{"formula": "scheelite-type zirconium silicate", "case": "As_O, substitution level 1/16", "xc": "N12", "total spin magnetic moment of the cell [μB]": 1, "highest spin moment of any atom [μB]": 0.298}